First-principles data

When AlN (aluminum nitride) (pressurized to 3 GPa) is calculated with r2SCAN+D4, the low-frequency dielectric constant is 8.0. In the lab, AlN (wurtzite, P63mc) at ambient pressure shows a static permittivity of 8.5 (300 K). We ran PBE on CuAg<sub>2</sub>TeS<sub>3</sub>Cl (#8) (remark: without LO-TO splitting) and found that its highest phonon wavenumber at q = 0 (without LO–TO splitting) is 333 cm^-1. We ran PBEsol on the Fe-Co-Pt compound Fe<sub>3</sub>Co<sub>3</sub>Pt<sub>2</sub> (#47) (uniaxial [100] strain of +0.75%) and found that its a-axis length is 3.638 Å, its b lattice parameter is 3.634 Å, its lattice parameter c is 7.322 Å, its density ρ is 12.60 g/cc, its mean nearest-neighbour distance is 2.552 Å and its shortest Pt–neighbor distance in the first coordination shell is 2.567 Å. We ran PW91 on beta1-PdZn (uniaxial [100] strain of -1%) and found that its DOS within ~0.2 eV of E<sub>F</sub> is 0.214 states/eV per atom, its Fermi velocity averaged over the Fermi surface is 11.29 10⁵ m/s, its strain energy per atom is 1.107 meV per atom and its stress along the uniaxial loading direction (positive for tension) is -2.672 GPa. When Au4VO4 (I-42m) is calculated with LAK, the DOS within ~0.2 eV of E<sub>F</sub> is 0.299 states/eV per atom. We ran PBE on Zr<sub>4</sub>CN<sub>3</sub> (#221) ((001) in-plane biaxial strain of +1.2%) and found that its DOS within ~0.2 eV of E<sub>F</sub> is 0.296 states/eV per atom. We ran SevenNet-0 (machine-learned potential) on HfZrCrN<sub>3</sub> (hafnium zirconium chromium nitride) (#107) and found that its formation energy is -1.25 eV/atom. We ran WC on SnTiSi<sub>2</sub>O<sub>8</sub> (#47) (remark: doubtful: it includes the strain energy of another functional's geometry) and found that its formation energy is -2.40 eV/atom.